Calculated properties

- MgPd2In4 (R-3m): r²SCAN mean Bader charge (Mg) 1.46 e, mean Bader charge (Pd) -1.15 e, mean Bader charge (In) 0.21 e
- Sc3Zr2Ag (P4/mmm): r²SCAN reflectance (450 nm) 53 %, reflectance (550 nm) 55 %, reflectance (633 nm) 56 %, reflectance (650 nm) 56 %
- C4H6MnO5 (Pna21): r²SCAN+U+rVV10 electron density of states mass 2.7 m_e, effective density of conduction states at 300 K 1.1e+20 per cm³, distance to the next conduction band of its spin 0.11 eV, hole mass 26 m_e, hole density of states mass 12 m_e, effective density of valence states at 300 K 1.1e+21 per cm³
- Gd2O2IBr (P4mm): r²SCAN+rVV10 electron mass (in the ab plane) 3.4 m_e
- intermetallic Y4RhIn3 (P4/mmm): r²SCAN reflectance (450 nm) 52 %, reflectance (550 nm) 50 %, reflectance (633 nm) 49 %, reflectance (650 nm) 50 %
- lithium strontium neptunium oxide LiSrNpO5 (C2/c), 237Np Mössbauer spectrum: r²SCAN isomer shift against NpAl2 (Np) -84 mm/s, quadrupole coupling (Np) -108.03 mm/s, field gradient Vzz (Np) -55.2 ×10²¹ V/m², field gradient's asymmetry (Np) 0.46
- RbAgMnCl5 (C2/c): r²SCAN+U+rVV10 mean electron effective mass 1.30 m_e
- PdSiSe3 (C2/m): r²SCAN+rVV10 bulk over shear modulus 2.05, longitudinal sound speed 2.87 km/s, transverse sound speed 1.56 km/s, mean sound speed 1.74 km/s, Debye temperature 180 K, minimum lattice thermal conductivity 0.40 W/(m K)
- MnFe3Sn2(PO4)6 (R3): r²SCAN+U site moments (Mn) 4.12 μB
- intermetallic ZrCuZn5 (P4/mmm): r²SCAN states at the Fermi level per eV per atom of its element (Zr 4d) 1.30, states at the Fermi level per eV per atom of its element (Cu 3d) 0.079, states at the Fermi level per eV per atom of its element (Zn 3d) 0.011
- intermetallic TmRhSn (P-62m): r²SCAN resistivity times mean free path along worst axis 24.8 ×10⁻¹⁶ Ω m²
- potassium scandium uranium selenide K3ScU2Se6 (C2/m): r²SCAN+rVV10 volume 28.8 Å³/atom